DFT results

formula & symmetry & method & remark & ΔH$_{mix}$ relative to TiFe (Pm$\bar{3}$m) and TiCo (Pm$\bar{3}$m) [meV atom⁻¹] \\
\hline
Ti$_2$FeCo intermetallic & #123 & r²SCAN & doubtful: it includes the strain energy of another functional's geometry & -3.098 \\